Crystal & Space group & Theory & Cell volume per atom [Å3/atom] \\
\hline
perovskite CrHoO3 & - & r2SCAN+U & 11 \\
Cs3TaO2(O2)2 & Fmm2 & HSE & 22 \\
O6SbSn2 & P42/mnm & r2SCAN+rVV10 & 12 \\
Se2SnY2 & P4/nmm & rev-vdW-DF2 & 25 \\
wurtzite-derived N3PZn2 & - & r²SCAN & 10 \\
IrNi2 & Cmcm & r²SCAN & 12 \\
Cl8MnV3 & P-3m1 & r2SCAN+U+rVV10 & 22 \\
Al2PbTe4 & Cccm & r2SCAN+rVV10 & 32 \\
BiIn4Te2 & I41/amd & r2SCAN+rVV10 & 32 \\
Li3Hf4Ni4In3Sn & R3m & HSE & 16 \\
AlHf2Nb & Cmcm & r²SCAN & 19 \\
CaPb5 & Cmmm & r²SCAN & 30 \\